{"compound": "orthorhombic TaMoAuAl5", "space_group": "Pmm2, #25", "system": "+1% biaxial strain in the (100) plane", "method": "DFT (r2SCAN)", "lattice constant a [Å]": 3.688, "lattice constant b [Å]": 3.848, "lattice constant c [Å]": 8.843, "density [g/cm³]": 8.057, "mean distance to the nearest neighbour [Å]": 2.670, "shortest distance from Al to its first shell of neighbours [Å]": 2.665}
{"compound": "L10 CoPt", "method": "HSE03", "calculated band gap [eV]": 0.00, "lab value": "CoPt (phase not stated): band gap = 0 eV (metallic, no gap)"}